Simulation summary

Within r2SCAN, yttrium nickelate (YNiO3) in No. 1 is found to have a volume of 12.1 Å³ per atom.
Ca7B2 in No. 12 was studied in r2SCAN, where its volume equals 32.5 Å³ per atom.